Simulation summary

[ωB97M-V/SMD//B3LYP-D4] the aqueous cleavage of the Sn-O bond of SnF3-OSi(OH)3 (a cluster model of a silicate of Sn) by water, 3 further explicit waters, in pure water, hydrolysis (remark: this method missed its lab check; includes the metal's uptake of water; the metal may hold too few waters; forms with a further bridge, which can be much lower, were left out): free energy of the pre-reaction complex with respect to the isolated reactants at 25 °C = -130.6 kJ/mol, activation free energy ΔG‡ for breaking the Sn-O bond at 25 °C (referenced to infinitely separated reactants) = -69.3 kJ/mol, Gibbs energy ΔG of the post-reactive complex relative to the reactants at infinite separation (25 °C) = -111.4 kJ/mol
[hybrid DFT (HSE06)] interstitial oxygen near the Al₂O₃/Ge(001) heterointerface, 6.7 Å into the Ge from interface 2, the lower (001) face of Ge against Al2O3, bonded to 2 Ge at charge 0, Fermi level at the VBM of Ge, against O2 molecules (remark: one site in one model; not converged with the cell's size; not checked against measurements): formation energy (q = 0) = -1.43 eV
[r2SCAN-D4/SMD//B3LYP-D4] the aqueous oxidation of the Ga-As bond of Ga(OH)2(H2O)-AsH2 (a cluster model of GaAs) by H2O2, 2 further explicit waters, etchant at 1 mol/L, a second alternative to the lowest path found, multistep oxidation (remark: this method missed its lab check; the metal has fewer neighbors than in many solids, so may react far more easily than its film; the metal may hold too few waters; ωB97M-V's barriers on metals are below measured ones): Δ‡G at 25 °C (greatest increase from the reactants or any preceding local minimum) = 60.6 kJ/mol
[HSE06 on r2SCAN geometries] a-In–Ga–Zn–O with cation ratio In:Ga:Zn = 1:2:1, O atom (bonded to 1 In, 2 Ga and 1 Zn; to 2 In, 1 Ga and 1 Zn without the defect; 2.36 Å from the defect) at an O vacancy with one H 3.9 Å away (charge -1; as H on metal; the missing O was bonded to 1 In and 2 Ga; the metals nearest to the vacant site are In at 1.4 Å, Ga at 1.7 Å, Zn at 2.2 Å, Ga at 2.8 Å and Zn at 3.6 Å) (remark: such values missed their lab check; a learned potential made the glass; metals trap two of the electrons, and in HSE06 such forms are almost never as stable as charge +1; the sign means little, as η is near 1): ¹⁷O quadrupole coupling constant (C_Q) = 4.39 MHz
[RPBE//r2SCAN+rVV10] α-cristobalite SiO2(101) with 4.9 single silanols per nm², reaction O-VOCl2* + H2O → O-VCl2(OH)2* (addition across a double bond; following O-H* + VOCl3 → O-VOCl2* + HCl; the grafted V is bonded to one O of the surface), 1.63 nm² cell (remark: not checked against measurements): activation barrier from the adsorbed state = 1.43 eV, saddle-point energy relative to the separated reactants = 1.03 eV, barrier for the reverse reaction = 0.10 eV
[PBEsol on rescaled r2SCAN geometries] cubic Al2 Au1 (space group Fm3̄m), freestanding 2.97 nm thick membrane with (110) surface orientation, made, number of atomic layers N = 14 (remark: not checked against measurements): excess energy with respect to bulk at 0 K = 0.101 eV/atom, energy relative to bulk, normalised to the nominal surface area (T = 0 K) = 1.34 J/m^2
[optB86b-vdW on r2SCAN geometries] hexagonal Re (space group P6₃/mmc), vacancy-mediated Hf diffusion, replacing rhenium, with a rhenium-site vacancy as its partner (remark: not checked against measurements): migration barrier within the (001) plane = 1.70 eV, upper-bound activation energy for migration in three dimensions = 1.81 eV, highest saddle-point energy for solute jumps, relative to the most stable solute–vacancy pair = 0.17 eV, vacancy–solute binding energy, positive for attraction = 0.49 eV
[DFT (r2SCAN)] polar orthorhombic (Pca21) ZrO2 with Sn on 6.25% of the cation sites, (111) film at 0% biaxial strain, one quasi-random Zr30Sn2O64 cell, single domain, axis 1 the long one and 3 along the polarization as counted from fluorite (remark: not checked against measurements): piezoelectric charge constant d33,f of a clamped film, perpendicular to the film plane = -3.40 pm/V
[DFT-PBEsol] pristine Al(111), band of the Al-Cl stretch of Cl bonded to Al (one mode per cell) at the reacting site after the step MoCl5 → MoCl4* + Cl*, cell area 1.1 nm² (remark: such values missed their lab check in r2SCAN+rVV10; the product may have lower forms): harmonic frequency ω = 425 cm-1
[r2SCAN+rVV10] fluorinated monoclinic ZrO₂(001) surface bearing 7.5 bridging F/nm², after 3.7 O/nm² were each substituted by 2 F, reaction O(surface) + F2(g) → 2 F(surface) + 1/2 O2(g), 1.07 nm² surface cell (remark: not checked against measurements): average ΔE of reaction over the coverage range from zero to the present coverage = -4.89 eV
[ωB97M-V/SMD//B3LYP-D4] HF₂⁻-induced rupture of the Si–Si bond in the model silicon cluster Si(OH)₃-Si(OH)₃ in water, 1 M etchant, 3 more waters treated explicitly, associative channel (remark: this method missed its lab check): free energy of the pre-reaction complex with respect to the isolated reactants at 25 °C = 10.0 kJ/mol, G_rel of the 1st TS (forming Si–F bond, 25 °C, zero at separated reactants) = 27.8 kJ/mol, ΔG of the first intermediate (adduct) vs. separated reactants at 25 °C = 12.8 kJ/mol, free energy of the second transition state (Si–Si bond breaking) with respect to the isolated reactants at 25 °C = 65.9 kJ/mol, second-intermediate free energy referenced to the free reactants (bond broken, entering group bonded to the centre, 25 °C) = 30.6 kJ/mol, ΔG‡ for H transfer via TS3 measured from the separated reactants at 25 °C = 36.3 kJ/mol
[r2SCAN-D4/SMD//B3LYP-D4] the aqueous cleavage of the Ga-N bond of Ga(OH)F(H2O)-NHGa(OH)2(H2O) (a cluster model of GaN) by HF2⁻, 3 further explicit waters, etchant at 1 mol/L, a path on which the metal first binds the new group (remark: this method missed its lab check; the metal has fewer neighbors than in many solids, so may react far more easily than its film; the metal may hold too few waters; ωB97M-V's barriers on metals are below measured ones; forms with a further bridge, which can be much lower, were left out): Δ‡G at 25 °C (greatest increase from the reactants or any preceding local minimum) = 65.6 kJ/mol, log10 of the per-bond transition state theory rate in s⁻¹ at 25 °C in 1 M etchant = 1.3